Calculated properties

When LaO(NO3) [Pmmn] is calculated with r²SCAN shifted to the HSE06 gap, the refractive index for 589 nm light polarised parallel to the a-axis is 1.78, the refractive index nb at 589 nm is 1.97 and the refractive index nc at 589 nm is 1.98.
We ran r2SCAN on Ba3Pd7Ag2 [R-3m] and found that its barium 5p occupation number per atom is 6.0, its centroid of the occupied Ba 5p PDOS (EF = 0) is -13.63 eV, its palladium 4d occupation number per atom is 9.5, its centroid of the occupied Pd 4d PDOS (EF = 0) is -2.39 eV, its silver 4d occupation number per atom is 9.9 and its centroid of the occupied Ag 4d PDOS (EF = 0) is -4.78 eV.
When Br8Hg2KMn [P-1, #2] is calculated with r²SCAN+U+rVV10, the cell volume per atom is 31 Å3/atom.
When Sr2ZnSbAs [Cmc21] is calculated with r²SCAN+rVV10, the rate of change of the band gap with pressure is -20.7 meV/GPa, the calculated hydrostatic deformation potential of the gap (dE_g/dlnV) is 0.81 eV, the calculated derivative of the smallest direct gap with respect to ln V is 0.61 eV and the bulk modulus of elasticity is 39.0 GPa.
When FeInIrTi [F-43m, #216] is calculated with r2SCAN, the cell volume per atom is 15 Å3/atom.
When BrHITl [R3m, #160] is calculated with r²SCAN+rVV10, the electric field gradient Vzz at I is 19.4 ×10²¹ V/m², the iodine electric field gradient (EFG) asymmetry parameter is 0.00, the I NQCC (absolute value) is 323 MHz, the frequency of the uppermost I NQR line is 97.0 MHz, the electric field gradient Vzz at Br is 45.2 ×10²¹ V/m² and the bromine electric field gradient (EFG) asymmetry parameter is 0.00.
We ran r2SCAN on Ga3IrSc4 [P4/mmm, #123] and found that its reflectivity (450 nm) is 55 %, its reflectivity (550 nm) is 56 %, its reflectivity (633 nm) is 57 % and its reflectivity (650 nm) is 58 %.
When CuNi [P-6m2, #187] is calculated with r2SCAN, the L* value is 84, the CIELAB a* is 0.00, the b* value is 4 and the C*ab is 4.
We ran r2SCAN on ScZn5Zr2 [I4/mmm, #139] and found that its electric field gradient Vzz at Sc is -1.09 ×10²¹ V/m², its scandium electric field gradient (EFG) asymmetry parameter is 0.00, its Sc NQCC (absolute value) is 5.79 MHz, its frequency of the uppermost Sc NQR line is 1.24 MHz, its electric field gradient Vzz at Zr is 2.73 ×10²¹ V/m² and its zirconium electric field gradient (EFG) asymmetry parameter is 0.00.
We ran r²SCAN+rVV10 on Br6Cs4Ge [R-3c, #167] and found that its calculated bandgap energy is 3.7 eV.
We ran r2SCAN on AuBa3Pt [Cmmm, #65] and found that its reflectivity (450 nm) is 16 %, its reflectivity (550 nm) is 44 %, its reflectivity (633 nm) is 51 % and its reflectivity (650 nm) is 52 %.
When Bi2MgMnO6 [P21/c, #14] is calculated with r²SCAN+U, the hole eff. mass (8° from ab-plane normal) is 0.75 m_e, the hole effective mass along b is 2.2 m_e and the hole effective mass at 8 degrees from the crystallographic a direction is 2.5 m_e.